Computed values

r²SCAN+rVV10 with HSE06 band edges predicts that Aea2 Si2CN4(100) on F-43m InP(110) has a VBM of the film relative to the substrate of -1.48 eV and a CBM of the film relative to the substrate of 2.91 eV.

r²SCAN+rVV10 gives orthorhombic CaCl2(010)/rhombohedral Al2O3(0001) an ideal work of separation of 0.984 J/m2, a d_min (film–substrate) of 2.19 angstrom and an interface dipole potential of 1.91 eV.

r²SCAN+rVV10 with HSE06 band edges predicts that W(110) on HfO2(001) (baddeleyite structure) has an n-type Schottky barrier height of 1.53 eV.

r²SCAN+rVV10 with HSE06 band edges gives Fm-3m MgO(100) on P42/mnm MnO2(100) a VBM of the film relative to the substrate of 0.758 eV and a CBM of the film relative to the substrate of 5.68 eV.

r²SCAN+rVV10 gives cubic Ir(110)/fcc Cu(111), fit 4 an ideal work of separation of 4.21 J/m2, a d_min (film–substrate) of 2.44 angstrom and a contact potential difference V_CPD of 0.153 eV.

r²SCAN+rVV10 gives tetragonal Y2BiO2(001)/cubic CoSi2(111), fit 2 an ideal work of separation of 2.82 J/m2, a d_min (film–substrate) of 2.80 angstrom and a contact potential difference V_CPD of -1.18 eV.

r²SCAN+rVV10 gives Tl(0001)/TiO2(101) (anatase structure) (remark: this method failed a lab check: a work of adhesion's change between two substrates) an ideal work of separation of 0.530 J/m2, a work of adhesion (capped at twice the metal surface energy) of 0.526 J/m2 and a wetting angle θ of 83.1 °.

r²SCAN+rVV10 predicts that tetragonal Fe2B(101)/D03-ordered Fe3Al(100) has an ideal work of separation of 4.54 J/m2, a d_min (film–substrate) of 2.03 angstrom and a contact potential difference V_CPD of 0.181 eV.

r²SCAN+rVV10 gives cubic PrH2(110)/NaCl-type HgPo(110) an ideal work of separation of 1.80 J/m2, a d_min (film–substrate) of 2.81 angstrom and a contact potential difference V_CPD of -2.69 eV.

r²SCAN gives a film of Rh2Si on InGaAs2(110) an interface energy per unit area of 1.01 J/m2.

r²SCAN+rVV10 predicts that cubic VH2(111)/hexagonal HfB2(10-11) has an ideal work of separation of 2.59 J/m2, a d_min (film–substrate) of 1.43 angstrom and a contact potential difference V_CPD of 0.158 eV.

r²SCAN+rVV10 predicts that Pm-3m TmIn3(100) on Fm-3m SrTe(100) has a d_min (film–substrate) of 3.10 angstrom and an interface dipole potential of 0.976 eV.

r²SCAN+rVV10 predicts that Pnma Sb2Se3(100) on Pnma LaInO3(100) has an ideal work of separation of 0.623 J/m2, a d_min (film–substrate) of 2.05 angstrom and an interface dipole potential of 0.347 eV.

r²SCAN+rVV10 with HSE06 band edges predicts that P-6m2 InSe(0001) on P4/nmm BaHI(001) has a VBM of the film relative to the substrate of 0.608 eV and a CBM of the film relative to the substrate of -1.78 eV.

HSE06 + SOC gives the interface of In0.3125Ga0.6875As with Al0.0625Ga0.9375As0.75Sb0.25, pseudomorphic on GaAs(001) a CBM of the second layer relative to the first layer of 0.366 eV, a VBM of the first layer relative to the second layer of -0.219 eV, a calculated energy gap of the first layer of 0.878 eV and a calculated energy gap of the second layer of 1.03 eV.

r²SCAN+rVV10 predicts that Pnma PtSi(100) on P4/nmm InBi(001) has an ideal work of separation of 1.15 J/m2, a d_min (film–substrate) of 2.66 angstrom and a contact potential difference V_CPD of 0.607 eV.

r²SCAN+rVV10 gives L12 Ni3Si(111)/fcc Cu(111) an ideal work of separation of 4.07 J/m2, a d_min (film–substrate) of 2.48 angstrom and a contact potential difference V_CPD of 0.0939 eV.

r²SCAN predicts that Nb2CP (#194) has a D_calc of 6.96 g/cm3, an energy above the convex hull of competing phases of 11 meV per atom, a cohesive energy of 6.85 eV/atom and an electronic DOS g(EF) of 0.33 per eV per atom. In experiments on it, the density is 7.09 g/cm³ (theoretical density from lattice parameters).

r²SCAN+rVV10 with HSE06 band edges gives monoclinic Y2MoO6(100) on cubic SrTiO3(100) a VBM of the film relative to the substrate of 0.138 eV and a CBM of the film relative to the substrate of 0.134 eV.

r²SCAN+rVV10 predicts that Cd(0001)/TaN-terminated TaN(0001) (ε-TaN structure) has an ideal work of separation of 1.25 J/m2, a work of adhesion (capped at twice the metal surface energy) of 0.919 J/m2, a wetting angle θ of 0 ° and an interlayer distance at the interface of 2.56 angstrom.

r²SCAN+rVV10 with HSE06 band edges gives monoclinic HfO2(11-1) contacted by body-centered cubic Ta(100) (remark: this method failed a lab check: a barrier's change between two metals on one substrate) an n-type Schottky barrier height of 1.35 eV and a p-type Schottky barrier height of 4.32 eV.

r²SCAN+rVV10 with HSE06 band edges gives cubic NaBr(100) on cubic Ge(110), fit 2 a VBM of the film relative to the substrate of -2.79 eV and a CBM of the film relative to the substrate of 1.88 eV.

r²SCAN+rVV10 gives trigonal BaMg2P2(0001)/trigonal BaMg2Sb2(0001), fit 2 an ideal work of separation of 0.853 J/m2, a d_min (film–substrate) of 2.62 angstrom and an interface dipole potential of -0.595 eV.

r²SCAN+rVV10 with HSE06 band edges predicts that hexagonal MoS2(0001) on orthorhombic perovskite NaMgF3(010) has a VBM of the film relative to the substrate of 4.08 eV and a CBM of the film relative to the substrate of -4.08 eV.

HSE06 with r²SCAN's spin-orbit shift predicts that the ZrS3/MgAl2Se4 vdW heterojunction has a calculated energy gap of the bottom layer of 2.10 eV and a calculated energy gap of the top layer of 2.01 eV.

r²SCAN predicts that GaN covered by a-NbYO4 (remark: a learned potential made the glass) has a mass density of the insulator of 4.66 g/cm3 and a high-frequency dielectric constant of the insulator of 4.00.

r²SCAN+rVV10 with HSE06 band edges gives the PtSeTe/Mo0.5W0.5S2 vdW heterojunction a CBM of the top layer relative to the bottom layer of 0.230 eV.

r²SCAN+rVV10 with HSE06 band edges gives NaCl-type KH(100) on rhombohedral Bi2Te3(0001) a VBM of the film relative to the substrate of 0.288 eV and a CBM of the film relative to the substrate of 4.53 eV.

r²SCAN+rVV10 with HSE06 band edges gives F-43m ZnSe(110) on Fm-3m NaCl(110), fit 3 a VBM of the film relative to the substrate of 2.80 eV and a CBM of the film relative to the substrate of -1.54 eV.

r²SCAN+rVV10 with HSE06 band edges gives hexagonal Sr3GaN3(0001) contacted by hexagonal C(0001) (remark: this method failed a lab check: a barrier's change between two metals on one substrate) an n-type Schottky barrier height of 0.796 eV and a p-type Schottky barrier height of 0.625 eV.

r²SCAN+rVV10 gives Pbcn MgNb2O6(100) on Pbcm CaNb2O4(010) an ideal work of separation of 2.83 J/m2, a d_min (film–substrate) of 2.02 angstrom and an interface dipole potential of -0.524 eV.

r²SCAN+rVV10 predicts that trigonal NiTe2(0001)/C-type Lu2Si2O7(110) has a d_min (film–substrate) of 2.98 angstrom and an interface dipole potential of -0.185 eV.